Calculated properties

formula & theory & remark & reaction energy at infinite separation of the adsorbed species [eV] \\
\hline
the reaction cyclo[C(C(CH3)2)CHCHC(CH3)CHCH]* + O* → cyclo[C(C(CH2)(CH3))CHCHC(CH3)CHCH]* + OH* on Ru(10-11) & rev-vdW-DF2 & not checked against measurements & -0.05 \\